crystal	case	functional	remark	E_seg at the most stable site, relative to a bulk RuAl interstitial site (negative = bound) [eV]
interstitial O at the Σ7 (321)[-111] symmetric tilt grain boundary in CsCl-type RuAl	one solute atom per 1.00 nm²	r2SCAN	not checked against measurements	-1.01